CsRb3O4 [C2] by DFT-PBEsol -> enthalpy of formation -1.10 eV/atom
Na2ClBr [R-3m] by DFT (LDA) -> enthalpy of formation -1.88 eV/atom
Sn2GeSi [P3m1, trigonal] by DFT-PBE (remark: doubtful: it includes the strain energy of another functional's geometry) -> enthalpy of formation 0.13 eV/atom
Pt2Se3Te [P3m1, trigonal], sheet, 1-layer by PBE+D3(BJ) -> enthalpy of formation -0.26 eV/atom
Sr4Al3GaGe4 [P-6m2, hexagonal] by DFT-PBEsol -> enthalpy of formation -0.51 eV/atom
Ti2SiO6 [C2, monoclinic] by MACE-MPA-0 (machine-learned potential) -> enthalpy of formation -3.09 eV/atom
In4Ga2Al2Sb3As5 [Cm, monoclinic] by PET-OMAD-S (machine-learned potential) -> enthalpy of formation -0.18 eV/atom
NaCuAs [P63/mmc, hexagonal] by PET-OMat-S (machine-learned potential) -> enthalpy of formation -0.20 eV/atom